First-principles data

| crystal | system | method | remark | IR intensity per cell with the field normal to the surface [km/mol] |
|---|---|---|---|---|
| hydroxylated (-111) face of monoclinic-phase ZrO₂ with singly coordinated OH at 2.3 nm⁻², bridging OH at 2.3 nm⁻² and molecular H₂O at 2.3 nm⁻² | band of the O-H stretch of OH bonded to Zr (3 modes per cell), computational cell 1.3 nm² in area | rev-vdW-DF2 | not checked against measurements | 20 |